Computed values

K3WAsSe3 (space group Pnma) by DFT (r2SCAN) → calculated band gap 1.48 eV
Ti5RuSb2 (space group I4/mcm) by DFT (r2SCAN) → volume 18.0 Å³ per atom
rock-salt ScN (space group Fm-3m) by r²SCAN+rVV10 → shear modulus 172 GPa, Young's modulus 408 GPa
ordered Ti3In0.5Ga0.5 (space group Pm-3) by DFT (PBEsol) → density 5.92 g/cm³, energy above competing phases 13 meV/atom, states at Fermi level 1.19 per eV per atom
Mg3Ga6As8 (space group Pmm2) by DFT (r2SCAN) → net magnetic moment 0.00 μB per atom
Bi5AlTiSi5O21 (space group P1) by B3LYP → calculated band gap 4.40 eV
InV3O8 (space group P1) by r²SCAN+U → net magnetic moment 0.17 μB per atom
ZnN4H8Cl2 (space group C2/m) by r²SCAN+rVV10 → formation energy -0.49 eV per atom
Cu4TiS4 (space group P-43m) by r²SCAN+rVV10 → volume 17.0 Å³ per atom
Sr2MgAlB3O9 (space group P63/m) by DFT (r2SCAN) → calculated least direct gap 5.63 eV
Mg2Ir5AlB2 (space group P4/mbm) by DFT (r2SCAN) → net magnetic moment 0.00 μB per atom
Tb2Br3 (space group C2/m) by r²SCAN+rVV10 (remark: 4f levels left out) → calculated band gap 0.78 eV
Mg4Ta6Mo6Ge2C9 (space group C2/m) by r²SCAN-L → net magnetic moment 0.00 μB per atom
PbZrO3 (space group Amm2) by DFT (r2SCAN) → density 7.84 g/cm³, energy above competing phases 38 meV/atom, cohesive energy 6.09 eV/atom [experiment: PbZrO3 (Pbam): density = 8.3 g/cm³]
RaLa24As23 (space group I422) by r²SCAN+rVV10 → net magnetic moment 0.00 μB per atom
Ti3Cr2Tc2 (space group R-3m), (0001) surface by DFT (r2SCAN) → surface energy 2.41 J/m²